{"compound": "CrB-type ScSi", "space_group": "Cmcm", "method": "HSE06", "DOS within ~0.2 eV of E_F [states/eV per atom]": 0.398, "⟨v_F⟩ [10⁵ m/s]": 5.650}
{"compound": "LaYIrGa", "system": "(010) surface slab, about 10 Å thick (on the ordered crystal's own axes), with Sn for the outermost Ga", "method": "r2SCAN", "work function φ [eV]": 3.2}
{"compound": "Cs2Te3(110) slab", "space_group": "Cmc2_1", "system": "13.7 Å film", "method": "HSE06@PBE", "calculated E_g^dir [eV]": 1.457}
{"compound": "BaSbO3", "space_group": "C2/m", "method": "LDA", "remark": "doubtful", "electron effective mass [m0]": 0.26}
{"compound": "Hf2Nb2Zn", "space_group": "I4/mmm", "system": "(110) surface, 9.4 Å film", "method": "LDA", "work function φ [eV]": 4.6}
{"compound": "MgCd3Te4", "space_group": "P-43m", "system": "Sb_Te center, 1 in 16", "method": "r2SCAN", "remark": "doubtful", "net magnetic moment of the simulation cell (spin only) [μ_B]": 1, "maximum atom-resolved spin moment [μ_B]": 0.191}
{"compound": "FeNb2S6", "system": "P_S center (site 1 of 3) in a sheet, 1 in 18", "method": "r2SCAN+rVV10", "remark": "doubtful: the cell's symmetry or starting geometry may have kept it from a lower structure", "DOS within ~0.4 eV of E_F [states/eV per atom]": 0.242, "spin polarisation near the Fermi level [%]": -32.86, "net magnetic moment of the simulation cell (spin only) [μ_B]": 6.927, "maximum atom-resolved spin moment [μ_B]": 2.640}
{"compound": "Mg3Ga2Al", "system": "(010) surface slab, about 7 Å thick ({001} on the underlying tetragonal axes), with Cd for the outermost Mg", "method": "HSE12+SOC", "remark": "doubtful", "work function φ [eV]": 4.1}
{"compound": "Rh3Sn", "space_group": "I4/mmm", "method": "PBEsol+DMFT", "largest persistent d-electron local moment in the paramagnet [μ_B]": 0.228, "maximum equal-time d-shell moment [μ_B]": 1.260, "quasiparticle mass renormalization": 1.252}
{"compound": "SnGeSi2O8", "space_group": "P1", "method": "r2SCAN", "electron effective mass [m0]": 0.60}
{"compound": "skutterudite ThPt4Ge12", "system": "Au_Pt center, 1 in 8", "method": "OFR2", "DOS within ~0.4 eV of E_F [states/eV per atom]": 0.425}
{"compound": "W4Mo3", "space_group": "C2/m", "method": "WC", "DOS within ~0.4 eV of E_F [states/eV per atom]": 0.552}